Task: estimate the r2SCAN+rVV10 with HSE06 band edges result for Ir(001) on Sc2O3(110) (bixbyite structure).
Answer: electron barrier 2.74 eV

Q: What does r2SCAN+rVV10 with HSE06 band edges give for Im-3m V(110) on R-3c Ga2O3(0001) (remark: this method failed a lab check: a barrier's change between two metals on one substrate)?
A: The electron barrier is 0.438 eV and the hole barrier is 4.20 eV.